DFT results

Task: estimate the RPBE result for an O3≡Si• dangling bond near the SiO₂/Si₀.₇₅Ge₀.₂₅(110) interface, with the Si₀.₇₅Ge₀.₂₅ pseudomorphically strained to Si (4.3 Å into the amorphous SiO2 from interface 2, total charge 0, reaction: Si• + HF → Si-F + H) (remark: one path at one site in one model; not checked against measurements).
Answer: ΔEIS vs. DB⁰ + HF(g) 0.43 eV, transition-state energy relative to the isolated neutral dangling bond and gas-phase HF 1.11 eV, final-state energy relative to the isolated neutral dangling bond and gas-phase HF -0.33 eV and total-energy change from separated reactants to separated products -0.58 eV

Q: What does RPBE give for a C dangling bond (backed by three Si) near the interface of SiO2 on the polar faces of 4H-SiC (0.8 Å into the 4H-SiC from interface 2, the C face, (000-1), of 4H-SiC against SiO2, total charge 0, reaction: C• + HF → C-F + H) (remark: one path at one site in one model; not checked against measurements)?
A: The ΔEIS vs. DB⁰ + HF(g) is 0.07 eV, the transition-state energy relative to the isolated neutral dangling bond and gas-phase HF is 3.42 eV, the final-state energy relative to the isolated neutral dangling bond and gas-phase HF is 2.79 eV and the total-energy change from separated reactants to separated products is 2.65 eV.

Task: estimate the r2SCAN+rVV10 result for a silicon dangling bond with three oxygen back bonds near the interface between SiO₂ and Si(001) (model 2) (2.6 Å into the amorphous SiO2 from interface 1, total charge 0, reaction: Si• + HF → Si-F + H) (remark: one path at one site in one model; the released atom ends up bonded, not free; the reactants have a lower arrangement; not checked against measurements).
Answer: ΔEIS vs. DB⁰ + HF(g) 0.10 eV